DFT results

ordered Sc0.5In0.5N (Cm) (-1.2% [100] uniaxial strain) was studied in PBE, where its computed smallest direct gap equals 0.995 eV.
ZnO (P42/mnm) (+1% biaxial strain in the (001) plane) was studied in PBE, where its frequency of the lowest Γ-point optical mode (negative values denote imaginary frequencies) equals 60.28 1/cm.